Calculated properties

crystal  symmetry  method  result
CrTeAt  #109  r²SCAN+rVV10 fit to orders, Monte Carlo  TC (energy-mapping method) 342 K
LaMoO3  Pnma  derived from the RPA on the spins' coupling (on r²SCAN+U's orbitals)  RPA energy of the ferromagnetic state relative to the most stable antiparallel order 134 meV per magnetic atom
Ag₂TcBr₆  #162  r2SCAN meta-GGA  bulk elastic modulus 41 GPa
Na₃Os₂Sb₅  #2  r2SCAN meta-GGA  crystallographic density Dx 7.01 g cm⁻³; E_hull (compound itself excluded from the hull) 94 meV per atom; cohesive energy of the solid 3.42 eV atom⁻¹; N(EF) 0.22 per eV per atom